PET-OMAD-S+D3(BJ) (machine-learned potential) predicts that In3AlGa2P5Bi [Cm, No. 8] has a mean atomic volume of 23.7 Å³/atom.